Computed values

According to a collision-limit estimate on CCSD(T)//PBE0-D3(BJ), the gas-phase reaction Ag(C5Me5) → Ag + C5Me5 (remark: not checked against measurements) has a log10 of an upper bound on the high-pressure rate constant in s⁻¹ (200 °C) of 2.0, a log10 of an upper bound on the high-pressure rate constant in s⁻¹ (300 °C) of 4.5 and a log10 of an upper bound on the high-pressure rate constant in s⁻¹ (400 °C) of 6.2.
At the level of a collision-limit estimate on ωB97M(2)//PBE0-D3(BJ), the gas-phase reaction TaMe5 → TaMe4 + Me (remark: not checked against measurements) shows a log10 of an upper bound on the high-pressure rate constant in s⁻¹ (200 °C) of -7.7, a log10 of an upper bound on the high-pressure rate constant in s⁻¹ (300 °C) of -3.1 and a log10 of an upper bound on the high-pressure rate constant in s⁻¹ (400 °C) of 0.2.
According to a collision-limit estimate on ωB97M-V//PBE0-D3(BJ), the gas-phase reaction LaCp2(tBu) → LaCp2 + tBu (remark: not checked against measurements) has a log10 of an upper bound on the high-pressure rate constant in s⁻¹ (200 °C) of -5.2, a log10 of an upper bound on the high-pressure rate constant in s⁻¹ (300 °C) of -0.6 and a log10 of an upper bound on the high-pressure rate constant in s⁻¹ (400 °C) of 2.6.
According to a collision-limit estimate on ωB97M-V//PBE0-D3(BJ), the gas-phase reaction Cr(CO)5(NMe3) → Cr(CO)4(NMe3) + CO (remark: not checked against measurements) has a log10 of an upper bound on the high-pressure rate constant in s⁻¹ (200 °C) of 3.3, a log10 of an upper bound on the high-pressure rate constant in s⁻¹ (300 °C) of 5.9 and a log10 of an upper bound on the high-pressure rate constant in s⁻¹ (400 °C) of 7.6.